formula & symmetry & system & functional & remark & result \\
\hline
gallium nitride GaN & - & N on the Ga site, q = -2, S = 1, approximate C1 symmetry & DD-PBE0 on HSE06 geometries & the state is in doubt; the ground state is unsure & total gallium spin population 0.18 electrons; total nitrogen spin population 1.82 electrons \\
ordered Hf0.5Zr0.5O2 & #7 & Hf-site W neighboring Hf-site Ga, ferroelectric orthorhombic phase with alternating (001) planes of Hf and Zr, q = -2, S = 3/2, near-C1 symmetry & r2SCAN on HSE06 geometries & - & total gallium spin population 0.01 electrons; total hafnium spin population 0.03 electrons; total oxygen spin population 0.64 electrons; total tungsten spin population 2.14 electrons; total zirconium spin population 0.18 electrons \\
monoclinic Ga2O3 & - & Ga-site Tc, charge state +2, S = 1, Ga site with 6 O neighbors at 2.00 Å on average, approximate C1 symmetry & HSE06 & - & total gallium spin population 0.05 electrons; total oxygen spin population 0.35 electrons; total technetium spin population 1.59 electrons \\